Computed values

| formula | space group | case | functional | remark | highest-frequency Γ mode without LO–TO splitting [cm-1] |
|---|---|---|---|---|---|
| Al<sub>2</sub>MgSe<sub>4</sub> | I-42m | (001) plane strained biaxially by +3% | r²SCAN | without LO-TO splitting | 396 |
| NaCaAt3 | P63/mmc | at 3 GPa | r2SCAN+D3(BJ)-ATM | without LO-TO splitting | 279 |